First-principles data

Formula & Symmetry & Method & Remark & In$_{4}$GaAs$_{5}$–In$_{4}$GaSb$_{5}$ mixing energy (Imm2 endmembers as reference) [meV/atom] \\
\hline
In$_{4}$GaSb$_{4}$As & Imm2, No. 44 & SCAN & doubtful: it includes the strain energy of another functional's geometry & 21.96 \\